Calculated properties

Q: What does revTPSS give for tetragonal InNaO (P4/mmm, tetragonal) (+1.5% biaxial strain in the (001) plane, other dimensions held)?
A: The N(E) within ~0.2 eV of EF is 0.222 states/eV per atom and the average vF is 5.284 10⁵ m/s.

Task: estimate the LAK result for tetragonal Ti₂CN (P4/mmm, tetragonal).
Answer: N(E) within ~0.2 eV of EF 0.297 states/eV per atom and average vF 6.417 10⁵ m/s

Task: estimate the PBEsol result for rock-salt TiN (Fm3̄m, cubic) (on the lattice of GaN).
Answer: N(E) within ~0.2 eV of EF 0.408 states/eV per atom, average vF 7.222 10⁵ m/s, Hill-averaged shear modulus GH 194.9 GPa, VRH Young's modulus 476.7 GPa, elastic stiffness coefficient c11 608.4 GPa and elastic stiffness coefficient c12 125.5 GPa
In experiments on unstrained TiN (Fm-3m), the shear modulus is 210 GPa (polycrystal, 298 K) and the Young's modulus is 450 GPa (298 K). In experiments on unstrained TiN (cubic, Fm-3m), the C11 is 631 GPa and the C12 is 171 GPa.

Task: estimate the vdW-DF-cx result for orthorhombic Co₃NiB₂ (Fmm2, orthorhombic) (+0.75% uniaxial strain along [010]).
Answer: N(E) within ~0.2 eV of EF 1.211 states/eV per atom, spin polarization near EF -49.72 % and highest spin magnetic moment among all atomic sites 0.779 μB

Task: estimate the AM05 result for orthorhombic HfSi (Cmmm, orthorhombic) (on the lattice of TiSi) (remark: doubtful).
Answer: N(E) within ~0.2 eV of EF 0.322 states/eV per atom

Q: What does PBE give for austenite (Fe)?
A: The N(E) within ~0.2 eV of EF is 1.469 states/eV per atom, the average vF is 3.732 10⁵ m/s, the spin polarization near EF is 16.95 %, the Hill-averaged shear modulus GH is 140.0 GPa, the VRH Young's modulus is 344.2 GPa and the elastic stiffness coefficient c44 is 184.7 GPa.
Experiment gives it a Young's modulus of 120 GPa (austenite (fcc), 1185 K, dynamic technique) and a C44 of 77 GPa (fcc, 1428 K). Experiment gives Fe (Im-3m) a shear modulus of 82 GPa (polycrystal, electrolytic).

Q: What does LAK give for trigonal W₄MoCAs₄ (P3m1, trigonal) (-1.5% biaxial strain in the (11-20) plane)?
A: The N(E) within ~0.2 eV of EF is 0.338 states/eV per atom.

Task: estimate the r²SCAN+rVV10 result for SiC (R-3m).
Answer: N(E) within ~0.2 eV of EF 0.247 states/eV per atom